crystal	case	theory	remark	result
Mo(110)-(2×1)-O (θ = 1/2, 3-fold hollow sites)	O atom (bonded to C) of intact adsorbed tricarbonyl(2,3-dimethylbutadiene)ruthenium, at a coverage of 0.89/nm²	r2SCAN on r2SCAN+rVV10 geometries	at best metastable, as a reacted form is lower	atoms-in-molecules (AIM) charge on O in the ground state -1.13 e; Bader atomic charge q(O) in the core-hole final state, hole charge counted -0.71 e; core-hole-induced increase in the adsorbate's Bader electron count (overestimates CT) 0.81
*CHNH2 → *CHNH + *H on Mo3Si(110) (Si-terminated)	-	harmonic transition-state theory on RPBE//rev-vdW-DF2	-	log10 of the rate constant of the forward reaction in s⁻¹ at 200 °C 2.4; log10 of the rate constant of the forward reaction in s⁻¹ at 300 °C 4.3; log10 of the rate constant of the forward reaction in s⁻¹ at 400 °C 5.7; base-10 logarithm of the per-site reverse rate constant in s⁻¹ at 300 °C and unit coverages 7.3
Pt4 cluster adsorbed on monolayer WS2	no reaction with the surface	r2SCAN+rVV10	this method missed its lab check	energy of the heaped or upright form less the flat-lying form -1.58 eV
reaction Mo((CH3)3CN)(N(CH3)2)2* → Mo(N(CH3)2)2* + (CH3)3CN* on Si-terminated hexagonal MoSi2(10-11)	-	harmonic transition-state theory on r2SCAN+rVV10//rev-vdW-DF2	the same calculation in rev-vdW-DF2 missed its lab check on barriers; the saddle has no imaginary mode on a rigid slab	log10 of the rate constant of the forward reaction in s⁻¹ at 200 °C 7.6; log10 of the rate constant of the forward reaction in s⁻¹ at 300 °C 8.5; log10 of the rate constant of the forward reaction in s⁻¹ at 400 °C 9.1; base-10 logarithm of the per-site reverse rate constant in s⁻¹ at 300 °C and unit coverages 1.9
third saddle point along the reaction path for Ge–O bond rupture by HBr in water-solvated Ge(OH)3-OGe(OH)3 (cluster model for GeO2)	3 further explicit waters, etchant at 1 mol/L, its parts already together, associative path; at this point: Ge-O breaks	B3LYP-D4/C-PCM	-	Ge–O distance to the leaving group 2.362 angstrom; imag. freq. (abs. value) 77 cm-1
reaction SiCl3(OSiH3)(g) → SiCl3(g) + SiH3O(g)	-	r2SCAN-D4//ωB97X-D3(BJ)	not checked against measurements	dissociation energy at 0 K 5.43 eV
a free-standing (101) film of 8 cation layers cut from polar orthorhombic (Pca21) HfO2	polar axis c, with 3 HCl taken up on each face per 36 Å² cell, faces named by its polarization as cut	r2SCAN+rVV10	not checked against measurements; the film left that phase as it relaxed, and what it became depends on the search	mean length of the bonds from OH to its 2 coordinating metal ions at the positive polar termination 2.16 angstrom; mean atoms-in-molecules (AIM) charge of OH shared by 2 cations on the positively poled face -0.70 e; mean bond length ⟨d⟩ between H2O and its 1 cation neighbour on the face with positive bound charge 2.22 angstrom; Bader charge averaged over H2O species bonded to 1 cation at the surface with positive bound charge 0.01 e
aqueous half-reaction [Ir(OH)2(H2O)4]²⁺ + e⁻ ⇌ [Ir(OH)2(H2O)4]⁺	-	PBE0-D3(BJ)/SMD//B3LYP-D4 with 12 explicit outer waters	the method's mean absolute error on like measurements is 0.19 V	standard redox potential (vs. SHE) 0.92 V